compound  symmetry  system  method  remark  result
Eu₆ClF₁₃  P3, no. 143  -  r²SCAN  -  density 6.06 g/cm³; energy above competing phases 24 meV/atom; cohesive energy 5.39 eV/atom; states at Fermi level 1.50 per eV per atom
TiFeN₂  Pmma, no. 51  -  r²SCAN  -  bulk modulus 198 GPa
NiBeO₃  C2/m, no. 12  -  r²SCAN+rVV10  -  density 4.81 g/cm³; cohesive energy 5.12 eV/atom
Th₄Mg₂₆Bi₆O₄₃  P1̄, no. 2  -  r²SCAN+U  -  volume 12 Å³/atom
Al₃U  P6₃/mmc, no. 194  -  r²SCAN  -  net magnetic moment 0.0 μB/atom
AlGa₂P₃  P3m1, no. 156  (112̄0) surface  r²SCAN  -  surface energy 1.0 J/m2
InAlP2  Pmn21  -  derived from a search for surface states (r²SCAN)  may differ on a face or cut of like energy  share of the crystal's semilocal gap that the face keeps 92 %
Zr₃NaO₂N₂  R3̄m, no. 166  -  r²SCAN  -  formation energy -2.4 eV/atom